{"compound": "MnNi5", "space_group": "P4/mmm", "method": "r2SCAN", "NN Ni–Ni separation [angstrom]": 2.45, "NN Mn–Mn separation [angstrom]": 2.50}
{"compound": "Y2Ni3Ir", "space_group": "R-3m", "method": "r2SCAN", "NN Ni–Ni separation [angstrom]": 2.52, "nearest-neighbour Ni–Ir distance [angstrom]": 2.59, "nearest-neighbour Y–Ir distance [angstrom]": 2.97}
{"compound": "USCl₉", "space_group": "P2₁2₁2₁, No. 19", "method": "r2SCAN+rVV10", "nearest-neighbour S–Cl distance [angstrom]": 2.00, "nearest-neighbour U–Cl distance [angstrom]": 2.50}
{"compound": "La₄Ir₃", "space_group": "R-3m, No. 166", "method": "r2SCAN", "nearest-neighbour La–Ir distance [angstrom]": 3.03}
{"compound": "Er2Te4SO14", "space_group": "P-1", "method": "r2SCAN", "nearest-neighbour S–O distance [angstrom]": 1.47, "nearest-neighbour Te–O distance [angstrom]": 1.84, "nearest-neighbour Er–O distance [angstrom]": 2.13}
{"compound": "Sc₃Zr₂TaN₆", "space_group": "C2/m, No. 12", "method": "r2SCAN", "nearest-neighbour Ta–N distance [angstrom]": 2.21, "nearest-neighbour Sc–N distance [angstrom]": 2.24, "nearest-neighbour Zr–N distance [angstrom]": 2.26}
{"compound": "Zr2Au3", "space_group": "I4/mmm", "method": "r2SCAN", "nearest-neighbour Zr–Au distance [angstrom]": 2.89}
{"compound": "Ba₂SbO₄", "space_group": "I4/mmm, No. 139", "method": "r2SCAN", "nearest-neighbour Sb–O distance [angstrom]": 2.12, "nearest-neighbour Ba–O distance [angstrom]": 2.60}
{"compound": "GeSe", "space_group": "Cmcm, No. 63", "method": "r2SCAN+rVV10", "nearest-neighbour Ge–Se distance [angstrom]": 2.49}
{"compound": "MgAg₅Zn₄", "space_group": "P4/mmm, No. 123", "method": "r2SCAN", "nearest-neighbour Ag–Zn distance [angstrom]": 2.71, "nearest-neighbour Mg–Ag distance [angstrom]": 2.87}
{"compound": "Hf₂CoIr", "space_group": "P4/mmm, No. 123", "method": "r2SCAN", "nearest-neighbour Hf–Co distance [angstrom]": 2.80, "nearest-neighbour Hf–Ir distance [angstrom]": 2.80}
{"compound": "MnNi₄Pt", "space_group": "F-43m, No. 216", "method": "r2SCAN", "NN Ni–Ni separation [angstrom]": 2.32, "nearest-neighbour Ni–Pt distance [angstrom]": 2.73, "nearest-neighbour Mn–Ni distance [angstrom]": 2.74}